gaseous Pt(OH)(dmap), name: (1-dimethylamino-2-propoxo)(hydroxo)platinum by B2GP-PLYP-D3(BJ)//ωB97X-D3(BJ) → ΔE$_{elec}$(triplet − singlet) 0.53 eV
gaseous Co(EtCp)(OH)⁺, singlet, cation of: (ethylcyclopentadienyl)(hydroxo)cobalt by r2SCAN-D4//ωB97X-D3(BJ) (remark: the triplet is spin-contaminated, so the true gap may differ much; a ground state's spin is unsure) → ΔE$_{elec}$(triplet − singlet) 0.49 eV
gaseous Ru(CO)(tBu-dad), name: carbonyl(1,4-di-tert-butyl-1,4-diazabutadiene)ruthenium by r2SCAN-D4//ωB97X-D3(BJ) (remark: a ground state's spin is unsure) → ΔE$_{elec}$(triplet − singlet) 0.31 eV